ZrO2 + 6.25 at.% Y (cation basis), orthorhombic Pbca, antipolar, with 1.56% of O sites empty to balance the dopant charge, film constrained in plane to the (001) net of the polar phase, biaxially strained by -3%, own lowest-energy orientation, alloy modeled by one Zr30Y2O63 SQS by PBEsol (remark: not checked against measurements) → total energy relative to the ferroelectric orthorhombic (Pca2_1) film -75.6 meV per formula unit
S in place of one Ru atom 3.9 Å below the stepped Ru(10-15) surface by rev-vdW-DF2 → height of the sulfur atom over the uppermost atoms of the pristine surface -4.33 Å, off-center displacement of S 0.46 Å, shortest S–Ru distance 2.33 Å, Bader charge of the sulfur atom -0.42 e, max. host atom displacement 0.10 Å
COH(a) → OH(a) + C(a) on the molybdenum (321) surface by RPBE//rev-vdW-DF2 → activation barrier relative to the adsorbed reactant 0.27 eV
C2H4/NbSi2(10-12) (Si-terminated) by detailed balance with unit sticking on rev-vdW-DF2 (remark: this method missed its lab check on binding energies) → common logarithm of the desorption rate coefficient k_des in s⁻¹ at 200 °C 5.4, common logarithm of the desorption rate coefficient k_des in s⁻¹ at 300 °C 7.4, common logarithm of the desorption rate coefficient k_des in s⁻¹ at 400 °C 8.8
methylated a-SiO2 representing SiOCH, with surface densities of 2.8 nm⁻² for Si-CH3 and 1.4 nm⁻² for OH, reaction O-H* + Ru(cymene)(chd) → O-Ru(cymene)(chd·H)* (Ru(cymene)(chd) = (1,3-cyclohexadiene)(p-cymene)ruthenium) at a full inhibitor layer of acetic acid (bound by AcOH + OH* → C2H3O2* + H2O; 0.7 per nm²), 1.45 nm² supercell by ωB97M-V//r2SCAN+rVV10 (remark: not checked against measurements; from a constrained structure, not a true saddle; one patch of a glass that a learned potential made; the slab may have a lower form) → ETS relative to the separated reactants 1.20 eV, Ea from the adsorbed state 2.09 eV, ΔETS, inhibited minus uninhibited surface, each at its best site 1.29 eV
low-density amorphous structure of InGaZnO4 at 4.75 grams per cubic centimetre, O atom (bonded to 1 In and 2 Ga; 2.45 Å from the defect) at an O vacancy (charge +2; the missing O was bonded to 3 In; nearest metals In at 2.2 Å, In at 2.3 Å, In at 2.6 Å, Ga at 3.3 Å and Zn at 3.7 Å) by LAK on r2SCAN geometries (remark: such values missed their lab check; a learned potential made the glass; includes a lasting rearrangement of the glass) → ¹⁷O QCC (C_Q) 2.67 MHz
single gas-phase pair of neutral P and S atoms, zero of energy at infinitely separated atoms, lowest electronic state obtained by scalar-relativistic r2SCAN (remark: not checked against measurements) → E_int at R = 0.9 Å 100.6 eV, E_int at R = 1 Å 66.70 eV, E_int at R = 1.1 Å 42.06 eV, E_int at R = 1.2 Å 24.64 eV, E_int at R = 1.3 Å 12.92 eV, E_int at R = 1.4 Å 5.354 eV
C2H4/Si(100)-(2×1) with OH and H on opposite ends of each dimer and every OH on the same side of the row, coverage 0.85 × 10¹⁴ cm⁻², molecular state by r2SCAN+rVV10 (remark: not checked against measurements; at best metastable, as a reacted form is lower in r2SCAN+rVV10) → electronic adsorption energy ΔE_ads, exothermic negative -0.31 eV
monoclinic hafnium oxide, carbon–hydrogen complex (C(O)–H(i)), minimum-energy configuration at every charge state by r2SCAN (remark: not checked against measurements) → lowest of the three principal elastic dipole components, charge -1, Fermi level pinned to the VBM (positive = lattice dilation) 5.2 eV, elastic dipole P_mid (intermediate eigenvalue, positive for outward expansion of the crystal), charge -1, EF = VBM 8.1 eV, maximum principal elastic dipole, charge -1, EF − E_VBM = 0 (positive for expansion) 12.1 eV
clean C54 TiSi2(001) surface, Cl atom (bonded to Ti of the surface) of reacted MoO2Cl2 (split into ClMoO2 (on Si and Ti) and Cl (on Ti)), adsorbate coverage of 0.64 per nm² by r2SCAN on r2SCAN+rVV10 geometries (remark: the thin slab distorts; the surface is metastable, as it has a lower form; other products may be lower) → Bader charge on Cl in the ground state -0.65 e, Bader charge on Cl in the core-hole state, including the charge of the hole -0.02 e, increase in the adsorbate's Bader electron population with the core hole (an overestimate of the charge transfer) 0.45
Cu substituting for Sc at the Σ5 (210)[001] symmetric tilt grain boundary in L12 Al3Sc, most stable site, one solute atom per 1.12 nm² by r2SCAN → shortest Cu-Al distance from the solute 2.50 Å, shortest Cu-Sc distance from the solute 2.77 Å, V_Voronoi of the Cu solute 15.9 Å3
amorphous In-Ga-Zn-O (In:Ga:Zn = 2:1:1), Ga atom (bonded to 4 O at 1.82 to 1.92 Å), defect-free, melt-quenched sample 2 by LAK on r2SCAN geometries (remark: such values missed their lab check; a learned potential made the glass; the sign means little, as η is near 1) → quadrupole interaction constant C_Q of the ⁷¹Ga nucleus 19.8 MHz